DFT results

amorphous GaZnO_x (Ga/Zn = 2/1), Ga atom (bonded to 4 O; 2.27 Å from the defect) at an O vacancy with one H 2.5 Å away (charge -1; as H on metal; the missing O was bonded to 2 Ga and 2 Zn; the metals nearest to the vacant site are Zn at 1.6 Å, Ga at 2.1 Å, Ga at 2.2 Å, Zn at 2.4 Å and Ga at 3.6 Å) | HSE06 on r2SCAN geometries (remark: such values missed their lab check; a learned potential made the glass; metals trap two of the electrons; the sign means little, as η is near 1) | quadrupole coupling C_Q of ⁷¹Ga: 11.2 MHz
amorphous GaZnO_x (Ga/Zn = 5/1), Ga atom (bonded to 5 O at 1.85 to 1.99 Å) (the higher in coupling of 2 such), defect-free, quenched sample 6 | LAK on r2SCAN geometries (remark: such values missed their lab check; a learned potential made the glass) | quadrupole coupling C_Q of ⁷¹Ga: 8.8 MHz